Formula, Method, Remark, Result
elementary step CHCHCHCCH* → CHCHCCH* + CH* on θ-CuAl2(001) with Al termination, harmonic transition-state theory on RPBE//rev-vdW-DF2, -, "log10 k_fwd (s⁻¹) at 200 °C -0.3; log10 k_fwd (s⁻¹) at 300 °C 2.0; log10 k_fwd (s⁻¹) at 400 °C 3.6; log10 of the site-normalized backward rate constant in s⁻¹ at unit coverages, 300 °C 1.6"
electron ionization of gaseous GaF(OH) with neutral loss of GaF to leave OH⁺ and 2 free electrons, PBE0-D3(BJ)//ωB97X-D3(BJ), not checked against measurements, 0 K thermochemical limit for the reaction 14.84 eV